Simulation summary

At the HSE06 level, a neutral La-on-Mn antisite defect (La$_\text{Mn}$) in La$_{2}$MnIr$_{3}$ [R-3m] (24 atoms/cell) shows a D(E) averaged from about 0.4 eV below to about 0.4 eV above E$_{F}$ of 0.462 states/eV per atom, a spin polarization near E$_{F}$ of 4.47 %, a net magnetic moment of the simulation cell (spin only) of 11.81 μ_B and a maximum site-projected spin moment of 4.038 μ_B. At the rVV10 level, a neutral Hf interstitial (Hf$_\text{i}$) in HfSeTe [C2/m] (36 atoms/cell) shows a D(E) averaged from about 0.4 eV below to about 0.4 eV above E$_{F}$ of 0.353 states/eV per atom. According to r2SCAN, a neutral Ba vacancy (V$_\text{Ba}$) in Ba$_{2}$Ag$_{3}$In$_{4}$Ga [P-4m2] (30 atoms/cell) has a D(E) averaged from about 0.4 eV below to about 0.4 eV above E$_{F}$ of 0.512 states/eV per atom. According to PBEsol, a neutral Rh vacancy (V$_\text{Rh}$) in ScRhIn$_{5}$ [P4/mmm] (28 atoms/cell) has a D(E) averaged from about 0.4 eV below to about 0.4 eV above E$_{F}$ of 0.399 states/eV per atom. According to HSE06, a neutral Zn interstitial (Zn$_\text{i}$) in SrZn$_{4}$Ge$_{3}$ [P4/mmm] (32 atoms/cell) has a D(E) averaged from about 0.4 eV below to about 0.4 eV above E$_{F}$ of 0.179 states/eV per atom. According to r²SCAN+SOC, Ca$_{2}$HfIr$_{3}$ [P6$_{3}$/mmc] has a D(E) averaged from about 0.4 eV below to about 0.4 eV above E$_{F}$ of 0.649 states/eV per atom. According to HSE06, WRu$_{3}$Si$_{2}$ [P4/mmm] has a D(E) averaged from about 0.4 eV below to about 0.4 eV above E$_{F}$ of 0.300 states/eV per atom. At the r²SCAN+rVV10 level, a neutral Pd vacancy (Vac$_\text{Pd}$) in VPt$_{2}$Pd [P4/mmm] (32 atoms/cell) shows a D(E) averaged from about 0.4 eV below to about 0.4 eV above E$_{F}$ of 0.852 states/eV per atom, a spin polarization near E$_{F}$ of 59.85 %, a net magnetic moment of the simulation cell (spin only) of 10.08 μ_B and a maximum site-projected spin moment of 1.811 μ_B. At the HSE06 level, Si incorporated on the P sublattice (Si$_\text{P}$) (site 3 of 3) in Ga$_{6}$Al$_{2}$N$_{5}$P$_{3}$ [Cm] (sublattice concentration 1/6) shows a D(E) averaged from about 0.4 eV below to about 0.4 eV above E$_{F}$ of 0.045 states/eV per atom. At the r2SCAN level, Cr incorporated on the Mn sublattice (Cr$_\text{Mn}$) in MnNi$_{6}$Ga [P4/mmm] (sublattice concentration 1/4) shows a D(E) averaged from about 0.4 eV below to about 0.4 eV above E$_{F}$ of 0.703 states/eV per atom, a spin polarization near E$_{F}$ of -17.75 %, a net magnetic moment of the simulation cell (spin only) of 24.21 μ_B and a maximum site-projected spin moment of 3.653 μ_B. According to mBEEF, Ag incorporated on the Ta sublattice (Ag$_\text{Ta}$) in TaB [Cmcm] (sublattice concentration 1/14) has a D(E) averaged from about 0.4 eV below to about 0.4 eV above E$_{F}$ of 0.249 states/eV per atom. According to r2SCAN, Ga$_{3}$BN$_{2}$As$_{2}$ [P1] (remark: doubtful: the average over energy may be far from the value at the Fermi level itself, and can even change the other way) has a D(E) averaged from about 0.4 eV below to about 0.4 eV above E$_{F}$ of 0.051 states/eV per atom. At the LDA level, Si incorporated on the Ga sublattice (Si$_\text{Ga}$) in Sc$_{2}$Cu$_{3}$Ga [R-3m] (sublattice concentration 1/4) shows a D(E) averaged from about 0.4 eV below to about 0.4 eV above E$_{F}$ of 0.863 states/eV per atom. According to HSE06, a neutral Ag vacancy (V$_\text{Ag}$) in Ag$_{3}$Cu$_{4}$ [R3] (28 atoms/cell) has a D(E) averaged from about 0.4 eV below to about 0.4 eV above E$_{F}$ of 0.236 states/eV per atom. According to mBEEF, Se incorporated on the P sublattice (Se$_\text{P}$) in LaTiPO [P4/nmm] (sublattice concentration 1/8) has a D(E) averaged from about 0.4 eV below to about 0.4 eV above E$_{F}$ of 0.450 states/eV per atom. At the r²SCAN+SOC level, ScCu$_{5}$Ga$_{7}$ [Cm] shows a D(E) averaged from about 0.4 eV below to about 0.4 eV above E$_{F}$ of 0.246 states/eV per atom. According to vdW-DF2, a neutral Zn vacancy (V$_\text{Zn}$) (site 3 of 4) in ordered Hf$_{0.25}$Ti$_{0.75}$Zn$_{2}$ [P3m1] (36 atoms/cell) has a D(E) averaged from about 0.4 eV below to about 0.4 eV above E$_{F}$ of 0.787 states/eV per atom, a spin polarization near E$_{F}$ of -7.39 %, a net magnetic moment of the simulation cell (spin only) of 13.43 μ_B and a maximum site-projected spin moment of 0.992 μ_B. At the LDA level, MnNiCd$_{6}$ [P4/mmm] shows a D(E) averaged from about 0.4 eV below to about 0.4 eV above E$_{F}$ of 0.461 states/eV per atom, a spin polarization near E$_{F}$ of -22.26 % and a maximum site-projected spin moment of 3.507 μ_B. According to LDA, YGa3 [Pm-3m] (remark: doubtful) has a D(E) averaged from about 0.4 eV below to about 0.4 eV above E$_{F}$ of 0.355 states/eV per atom. According to PBEsol, Ni$_{6}$AuCu$_{2}$Sn$_{3}$ [I4/mmm] has a D(E) averaged from about 0.4 eV below to about 0.4 eV above E$_{F}$ of 0.564 states/eV per atom. At the HISS level, a neutral Se vacancy (V$_\text{Se}$) (site 3 of 4) in RbTi$_{5}$Se$_{8}$ [C2/m] (28 atoms/cell) shows a D(E) averaged from about 0.4 eV below to about 0.4 eV above E$_{F}$ of 0.127 states/eV per atom. At the PBEsol level, a neutral Sc vacancy (V$_\text{Sc}$) (site 1 of 2) in Sc$_{6}$Ge$_{2}$PTe$_{3}$ [C2/m] (36 atoms/cell) shows a D(E) averaged from about 0.4 eV below to about 0.4 eV above E$_{F}$ of 0.302 states/eV per atom. At the r2SCAN level, a neutral Cu-on-Al antisite defect (Cu$_\text{Al}$) in La$_{2}$Cu$_{3}$Al [P6$_{3}$/mmc] (36 atoms/cell) shows a D(E) averaged from about 0.4 eV below to about 0.4 eV above E$_{F}$ of 0.509 states/eV per atom. According to PBEsol, a neutral Ag-on-Al antisite defect (Ag$_\text{Al}$) (next to 4 Ag, 4 Al and 4 Mn) in Mn$_{2}$AgAl$_{3}$ [P4/mmm] (24 atoms/cell) has a D(E) averaged from about 0.4 eV below to about 0.4 eV above E$_{F}$ of 0.502 states/eV per atom, a spin polarization near E$_{F}$ of -32.95 %, a net magnetic moment of the simulation cell (spin only) of 16.76 μ_B and a maximum site-projected spin moment of 2.240 μ_B. According to LDA, Sc$_{5}$ZrRu$_{6}$ [C2/m] has a D(E) averaged from about 0.4 eV below to about 0.4 eV above E$_{F}$ of 0.846 states/eV per atom. At the r²SCAN+SOC level, La substituting for Ti (15-fold site) in Ti5Sn3 [P63/mcm] (1 in 20) shows a D(E) averaged from about 0.4 eV below to about 0.4 eV above E$_{F}$ of 0.845 states/eV per atom. According to LDA, La$_{2}$NTe [Cccm] has a D(E) averaged from about 0.4 eV below to about 0.4 eV above E$_{F}$ of 0.520 states/eV per atom. According to HSE06, Hg incorporated on the Al sublattice (Hg$_\text{Al}$) (4-fold site) in La$_{2}$ScPt$_{4}$Al$_{3}$ [C222] (sublattice concentration 1/9) has a D(E) averaged from about 0.4 eV below to about 0.4 eV above E$_{F}$ of 0.569 states/eV per atom. At the mBEEF level, Ti$_{5}$TaSb$_{2}$ [P-4m2] shows a D(E) averaged from about 0.4 eV below to about 0.4 eV above E$_{F}$ of 1.317 states/eV per atom. According to r2SCAN, a neutral Ga interstitial (Ga$_\text{i}$) in ordered LaGa$_{0.5}$Al$_{3.5}$ [P4mm] (30 atoms/cell) has a D(E) averaged from about 0.4 eV below to about 0.4 eV above E$_{F}$ of 0.456 states/eV per atom. At the r²SCAN+rVV10 level, MgIrLiZn [F222] shows a D(E) averaged from about 0.4 eV below to about 0.4 eV above E$_{F}$ of 0.303 states/eV per atom. At the PBEsol level, Pb incorporated on the Si sublattice (Pb$_\text{Si}$) in YRe$_{4}$Si$_{2}$ [P4$_{2}$/mnm] (sublattice concentration 1/8) shows a D(E) averaged from about 0.4 eV below to about 0.4 eV above E$_{F}$ of 0.484 states/eV per atom.